Simulation summary

Compound	Symmetry	Case	Method	Volume per atom [Å³/atom]
ordered WSe0.25S1.75	Cm	biaxially strained by -3% in the (100) plane	r2SCAN+D3(BJ)	17
CuAuSn8	C222	-	r2SCAN	25